First-principles data

We ran HSE06 on BaAl(PO4)2 (P-3m1) and found that its maximum absolute local magnetic moment on O (atomic-sphere integration) is 0.11 Bohr magnetons.